{"compound": "Al2SbAs", "space_group": "P3m1", "method": "PET-OMat-S (machine-learned potential)", "atomic volume [Å³ per atom]": 27}